First-principles data

Task: estimate the PBE0-D3(BJ)//ωB97X-D3(BJ) result for the reaction TiCl3(NC4H8)(g) → TiCl3(g) + NC4H8(g) (ligand: pyrrolidino) (remark: not checked against measurements).
Answer: bond dissociation energy (BDE) at 0 K 2.99 eV

Task: estimate the r2SCAN on r2SCAN+rVV10 geometries result for a Zr atom (bonded to 4 Cl, and to F of the surface) of intact adsorbed ZrCl4 on F-covered α-cristobalite SiO2(101) (F coverage = 4.9 nm⁻²) (adsorbed at an areal density of 0.61/nm²).
Answer: ground-state Bader charge of Zr 2.35 e, Bader charge of Zr with the core hole (hole charge included) 2.29 e and core-hole-induced increase in the adsorbate's Bader electron count (overestimates CT) 0.05

Task: estimate the r2SCAN+rVV10 result for a free-standing (-111) film of 2 cation layers cut from monoclinic (P21/c) ZrO2 (bare) (remark: not checked against measurements).
Answer: interlayer spacing between cation layers 1 and 2 (numbered from the surface, averaged over both faces) 3.186 angstrom

Task: estimate the scalar-relativistic r2SCAN result for a single gas-phase pair of neutral B and Mo atoms (ΔE = E_pair − ΣE_atom, lowest electronic state identified) (remark: not checked against measurements).
Answer: pair interaction energy at an interatomic distance of 0.9 Å 56.80 eV, pair interaction energy at an interatomic distance of 1 Å 32.99 eV, pair interaction energy at an interatomic distance of 1.1 Å 18.90 eV, pair interaction energy at an interatomic distance of 1.2 Å 10.47 eV, pair interaction energy at an interatomic distance of 1.3 Å 5.153 eV and pair interaction energy at an interatomic distance of 1.4 Å 1.817 eV

Task: estimate the r2SCAN on r2SCAN+rVV10 geometries result for a Cl atom (in Cl4Mo; bonded to Mo, and to Co of the surface; one of 2 alike) of reacted MoCl5 (split into Cl4Mo (on Co) and Cl (on Co)) on clean Co(0001) surface (adsorbed at an areal density of 1.19/nm²) (remark: other products may be lower).
Answer: ground-state Bader charge of Cl -0.56 e, Bader charge of Cl with the core hole (hole charge included) -0.03 e and core-hole-induced increase in the adsorbate's Bader electron count (overestimates CT) 0.73

Q: What does harmonic transition-state theory on RPBE//rev-vdW-DF2 give for the reaction acac* + HI* → Hacac* + I* on Rh(111) (Hacac: acetylacetone (enol), acac: acetylacetonate) (remark: no saddle, as the path falls straight to the products)?
A: The 200 °C forward rate constant per site at unit coverages, log10(k/s⁻¹) is 11.0, the 300 °C forward rate constant per site at unit coverages, log10(k/s⁻¹) is 11.1, the 400 °C forward rate constant per site at unit coverages, log10(k/s⁻¹) is 11.3 and the log10 of the reverse rate constant in s⁻¹ at 300 °C, per site at unit coverages is -1.6.

Q: What does ωB97M-V//ωB97X-D3(BJ) give for the gas-phase dissociation SiCl2(OH)2⁻ → SiCl(OH)2 + Cl⁻ (remark: not checked against measurements)?
A: The dissociation energy at 0 K is 1.50 eV.

Task: estimate the B2GP-PLYP-D3(BJ)//ωB97X-D3(BJ) result for the gas-phase ion-pair formation e⁻ + Et2O → OEt⁻ + C2H5⁺ + e⁻ (parent molecule: diethyl ether) (remark: not checked against measurements).
Answer: thermochemical reaction threshold ΔE(0 K) 9.98 eV